Q: What does DFT (LDA) give for BaO (P4/nmm) (on the lattice of PbO)?
A: The calculated smallest direct gap is 2.260 eV.
As measured, unstrained BaO (NaCl type, Fm-3m) has a smallest direct gap of 3.98 eV (single crystal, 2 K, direct gap at X point).

Q: What does DFT-PBE give for TaAs (P$\bar{6}$m2) (-3% biaxial strain in the (0001) plane)?
A: The volume is 17.0 Å3/atom.

Task: estimate the DFT (LDA) result for C54 TiSi2 (Fddd) (-2% uniaxial strain along [001]).
Answer: near-Fermi-level density of states (DOS, window half-width ≈ 0.2 eV) 0.346 states/eV per atom

Q: What does PET-OMAD-S (machine-learned potential) give for KNbH$_{3}$ (Pm$\bar{3}$m)?
A: The wavenumber of the lowest-lying optical phonon at the Brillouin zone centre (negative if imaginary) is 40.36 1/cm.

Task: estimate the DFT-PBEsol result for Zr$_{3}$Nb$_{3}$SnSb (R3) (+1.12% shear strain between [1-100] and [0001]).
Answer: mean nearest-neighbour distance 2.766 Å, minimum distance from Sn to its nearest neighbors 2.986 Å and largest Sn–ligand distance in the first coordination shell 3.066 Å

Task: estimate the DFT-PBE result for Zr$_{4}$AlC$_{3}$ (P6$_{3}$/mmc).
Answer: near-Fermi-level density of states (DOS, window half-width ≈ 0.4 eV) 0.264 states/eV per atom

Task: estimate the MACE-MPA-0 (machine-learned potential) result for SnSiO$_{4}$ (C2).
Answer: isotropic shear modulus μ (Hill approximation) 19.36 GPa and Hill Young's modulus E$_{H}$ 48.94 GPa

Task: estimate the DFT-PBEsol result for NbV$_{2}$In (Ama2).
Answer: near-Fermi-level density of states (DOS, window half-width ≈ 0.2 eV) 1.298 states/eV per atom

Task: estimate the DFT-PBEsol result for Ga$_{5}$P$_{3}$As$_{2}$ (R3m) (-0.5% uniaxial strain along [0001]).
Answer: strain energy 0.288 meV per atom and stress along the uniaxial loading direction (positive for tension) -0.748 GPa

Task: estimate the DFT-r2SCAN result for In$_{6}$WO$_{12}$ (R$\bar{3}$) (-1% uniaxial strain along [11-20]).
Answer: unit-cell parameter c 8.996 Å, D$_{calc}$ 7.531 g/cc, mean nearest-neighbour distance 2.021 Å, minimum distance from In to its nearest neighbors 2.066 Å, largest In–ligand distance in the first coordination shell 2.307 Å and average transverse strain 0.336 %
Experimentally, unstrained In6WO12 (rhombohedral, R-3) has a = 9.48, c = 8.941 Å (powder, X-ray diffraction).

Q: What does DFT-r2SCAN give for K$_{3}$TaO$_{8}$ (I$\bar{4}$2m) (+1.5% biaxial strain in the (001) plane)?
A: The calculated smallest direct gap is 4.111 eV.

Task: estimate the PBE+D3(BJ) result for O1-NiO2 (P-3m1) (+1.5% biaxial strain in the (0001) plane, other dimensions held).
Answer: mean nearest-neighbour distance 1.893 Å, minimum distance from O to its nearest neighbors 1.893 Å and largest O–ligand distance in the first coordination shell 1.893 Å